Compound	Case	Theory	Shortest Hf–P bond length, q = +1 [angstrom]	Hafnium displacement from the lattice site in the +1 charge state [angstrom]
indium phosphide InP	hafnium-on-indium substitution (Hf_In)	r²SCAN+rVV10	2.52	0.07